orthorhombic PdZnIn (space group Cmcm, No. 63) | r²SCAN | states at the Fermi level: 0.27 per eV per atom